Simulation summary

Q: What does r2SCAN+rVV10 give for Ag_Mo in 2H-molybdenum diselenide?
A: The Bader charge of the Ag atom in charge state +1 is 0.32 e, the Bader charge of the Ag atom in charge state 0 is 0.34 e, the Bader charge of the Ag atom in charge state -1 is 0.33 e and the Bader charge of the Ag atom in charge state -2 is 0.33 e.

Task: estimate the DFT (r2SCAN) result for Ag on Y's site in YAG (Y3Al5O12) (Ia-3d).
Answer: Bader charge of the Ag atom in charge state +2 1.26 e, Bader charge of the Ag atom in charge state -1 0.99 e and Bader charge of the Ag atom in charge state -2 0.63 e

Task: estimate the DFT (r2SCAN) result for Ag_Ga in ordered Ga₀.₂₅Al₀.₇₅P (P-43m) (an ordered alloy) (remark: this charge state isn't settled).
Answer: Bader charge of the Ag atom in charge state +1 0.22 e and Bader charge of the Ag atom in charge state 0 0.19 e